First-principles data

- CuCd2AlS4 (I-4), fixed CuHg2AlS4 cell: HSE06 lowest optical phonon at the zone centre (negative if imaginary) 65.69 cm⁻¹
- ZrTaNb (P3m1): PBEsol+SOC density of states within about 0.2 eV of the Fermi level 1.387 states/eV per atom, mean Fermi velocity 2.828 10⁵ m/s